PBEsol gives O<sub>4</sub>RuW (010) (Cmmm, orthorhombic) (10.3 Å film) a density of states within about 0.2 eV of the Fermi level of 0.444 states/eV per atom.

HSE06 predicts that NiSe (nickel(II) selenide) (P-3m1, trigonal) has a density of states within about 0.2 eV of the Fermi level of 0.588 states/eV per atom and a mean Fermi velocity of 4.969 10⁵ m/s.

HSE06 gives C substituting for N (site 2 of 3) in Hf<sub>3</sub>N<sub>7</sub>Zr<sub>4</sub> (R3, rhombohedral) (1 in 14) a density of states within about 0.4 eV of the Fermi level of 0.279 states/eV per atom.

PBEsol predicts that GeNi<sub>5</sub> (100) (Cmmm, orthorhombic) (7.1 Å film) has a surface energy of 2.32 J/m².

r²SCAN predicts that a neutral Pd-on-Sb antisite in Hf3Zr3PdSb2 (P31m) (27-atom cell) has a density of states within about 0.4 eV of the Fermi level of 0.828 states/eV per atom.

HSEsol gives SSc<sub>2</sub> (10-10) (P6<sub>3</sub>/mmc, hexagonal) (11.9 Å film) (remark: doubtful: it includes the strain energy of another functional's geometry) a surface energy of 1.35 J/m².

SCAN+rVV10 predicts that F<sub>6</sub>SnSr (001) (Fm-3m, cubic) (4.4 Å film) has a calculated smallest direct gap of 6.396 eV.

rMGGAC gives ordered Rb<sub>0.5</sub>Cs<sub>0.5</sub>Au<sub>2</sub>As (F222, orthorhombic) an onset of strong absorption (10 per μm) of 1.667 eV, a reflectance at 589 nm of 41.21 %, an extinction coefficient at 589 nm of 1.896, a refractive index at 193 nm of 1.410 and an extinction coefficient at 193 nm of 1.003.

r2SCAN+rVV10 predicts that β-copper(II) orthovanadate (remark: not the ground state; doubtful: it includes the strain energy of another functional's geometry) has a formation energy of -1.74 eV per atom.

r2SCAN+rVV10 gives F<sub>8</sub>Ge<sub>2</sub>Zr (C2/m, monoclinic) (remark: doubtful) a mean electron effective mass of 1.85 electron masses.

LDA gives B<sub>3</sub>Fe<sub>4</sub> (001) (C2/c, monoclinic) (11.1 Å film) (remark: doubtful: it includes the strain energy of another functional's geometry) a surface energy of 4.03 J/m².

PBEsol predicts that Hf<sub>2</sub>MgN<sub>5</sub>Zr<sub>2</sub> (Cm, monoclinic) has a formation energy of -1.85 eV per atom.

LDA predicts that ordered In<sub>0.25</sub>Al<sub>0.75</sub>P<sub>0.25</sub>As<sub>0.75</sub> (11-20) (P3m1, trigonal) (10.1 Å film) (remark: doubtful: it includes the strain energy of another functional's geometry) has a surface energy of 0.74 J/m².

r²SCAN predicts that a neutral Zr antisite on the Au site in AgAuZr<sub>2</sub> (P4mm, tetragonal) (32-atom cell, from the pure elements) has a formation energy of 2.43 eV.

HISS predicts that BaPd<sub>2</sub>SbSn (P4/nmm, tetragonal) (remark: doubtful) has a density of states within about 0.2 eV of the Fermi level of 0.369 states/eV per atom.

r²SCAN gives a (10-10) thin film of Ag<sub>6</sub>SnSr<sub>2</sub> (about 10 Å thick (on the ordered crystal's own axes), with Au for the outermost Ag) a work function of 2.95 eV.

r2SCAN+SOC gives a 2D form of Se<sub>3</sub>V<sub>2</sub> an ionization potential of 5.15 eV.

r2SCAN+rVV10 predicts that Co substituting for Ag in NaAgO (Cmme) (1 in 8) has a substitution energy of -0.27 eV.

r2SCAN+D3(BJ) predicts that SnTe<sub>4</sub>Zr (P2/m, monoclinic) has a calculated band gap of 0.00 eV.

MVS gives Hf<sub>3</sub>In<sub>4</sub>O<sub>12</sub> (P1, triclinic) a calculated band gap of 3.67 eV.

r²SCAN predicts that Ge substituting for Ga (site 2 of 2) in In2Ga3Sb5 (F222) (1 in 9) has a calculated gap between filled and empty levels of 0.000 eV.

PET-OMat-S (machine-learned potential) gives AlPtTh (10-10) (P-62m, hexagonal) (12.5 Å film) a surface energy of 1.32 J/m².

HSE06 gives Cl substituting for I (next to 2 Mg and 1 Sr) in a sheet of I<sub>6</sub>Mg<sub>2</sub>Sr (1 in 18) a substitution energy of -0.86 eV.

PBEsol gives Au<sub>3</sub>MgPd<sub>3</sub> (0001) (P6<sub>3</sub>/m, hexagonal) (9.3 Å film) a density of states within about 0.2 eV of the Fermi level of 0.286 states/eV per atom.

PBEsol gives neutral interstitial N in Bi<sub>3</sub>In<sub>3</sub>Zr<sub>10</sub> (P-62m, hexagonal) (32-atom cell) a density of states within about 0.4 eV of the Fermi level of 0.692 states/eV per atom.

LDA gives O<sub>8</sub>Sr<sub>2</sub>Zr<sub>3</sub> (110) (C2/m, monoclinic) (16.9 Å film) a calculated smallest direct gap of 3.696 eV.

PBEsol gives In substituting for Co (site 1 of 2) in Cl<sub>2</sub>Co<sub>3</sub>O<sub>10</sub>Se<sub>4</sub> (C2/m, monoclinic) (1 in 6) a substitution energy of -1.50 eV.

HSE06 predicts that Ag<sub>2</sub>CdSSe<sub>3</sub>Si (010) (Cm, monoclinic) (8.2 Å film) has an ionization potential of 6.33 eV.

PBEsol gives a neutral vacant C site (next to 3 Mo and 3 Ta) in C<sub>2</sub>MoTa<sub>3</sub> (P3m1, trigonal) (24-atom cell) a density of states within about 0.4 eV of the Fermi level of 0.510 states/eV per atom.

WC predicts that Pt substituting for Zn in ZnTe (zinc telluride) (1 in 16) (remark: doubtful: the moment doesn't fit the electron count, so bands are partly filled on this k-mesh) has a net spin moment of the cell of 0.885 μB and a largest spin moment on one atom of 0.334 μB.

r2SCAN+D3(BJ) gives P<sub>3</sub>S<sub>6</sub>Sb (Pmc2<sub>1</sub>, orthorhombic) a volume of 21.6 Å³ per atom.

r²SCAN predicts that Ir<sub>3</sub>Ru<sub>7</sub> (P-6m2, hexagonal) has a lattice constant a of 2.713 Å and a lattice constant c of 21.53 Å.